{"formula": "CuBr2", "sg": "I-42d, #122", "xc": "r²SCAN+rVV10", "theoretical least direct gap [eV]": 0.55}
{"formula": "CaMgIn", "sg": "Pnma, #62", "xc": "DFT-PBE", "net moment [μB/atom]": 0.00}